Computed values

Q: What does r2SCAN+rVV10 give for Rb3TeF (No. 221)?
A: The shear modulus is 14.1 GPa, the Young's modulus is 35.0 GPa, the Poisson ratio is 0.24, the density is 4.09 g/cm³, the hydrostatic bulk modulus is 22.5 GPa and the universal anisotropy index is 0.22.

Task: estimate the r2SCAN + spin-orbit coupling result for Cs3Na3CdBr8 (R-3m).
Answer: valence spin splitting 0.00 meV, valence spin splitting coefficient α 0.00 eV Å, conduction spin splitting 0.00 meV and conduction spin splitting coefficient α 0.00 eV Å

Task: estimate the r2SCAN+U result for PbMn2SnO6 (No. 146).
Answer: volume 12.2 Å³ per atom

Task: estimate the DFT-r2SCAN result for Ba5Au2O8 (No. 139).
Answer: electron mass (in the ab plane) 0.47 m_e and electron mass (along c) 1.4 m_e

Task: estimate the r2SCAN + spin-orbit coupling result for C5H4AgN2O6Re (No. 14).
Answer: valence spin splitting 0.00 meV, valence spin splitting coefficient α 0.00 eV Å, conduction spin splitting 0.00 meV and conduction spin splitting coefficient α 0.00 eV Å

Q: What does DFT-r2SCAN give for the Mössbauer signal from 121Sb nuclei in Dy5Ni2Sb (No. 140)?
A: The isomer shift against InSb (Sb) is 1.79 mm/s, the quadrupole coupling (Sb) is -0.13 mm/s, the field gradient Vzz (Sb) is 0.30 ×10²¹ V/m² and the field gradient's asymmetry (Sb) is 0.00.

Q: What does r2SCAN+U give for Na2Co(SeO4)2 (P-1)?
A: The volume is 13.7 Å³ per atom.

Q: What does DFT-r2SCAN give for Sc3CBi (Cmmm)?
A: The mean Bader basin volume (Sc) is 12.9 Å³, the mean Bader basin volume (C) is 18.3 Å³ and the mean Bader basin volume (Bi) is 40.5 Å³.